Simulation summary

Compound, Space group, System, Theory, Remark, Result
Zr5CoSb3, #193, "iridium incorporated on the cobalt sublattice (Ir_Co), 1 in 4", HSE, -, substitutional energy -1.42 eV
LaAuZn2, #63, -, BLYP, -, density of states N(E) averaged over approximately E_F ± 0.2 eV 0.643 states/eV per atom
Rb2Sb2Al2O7, P-3m1, "F substituting for O (5-fold site), 1 in 14", GGA-PBEsol, -, net spin magnetisation per cell 1 μ_B
Ga2Te5, C2/m, -, rVV10, without LO-TO splitting, highest Γ-point phonon frequency 226 cm-1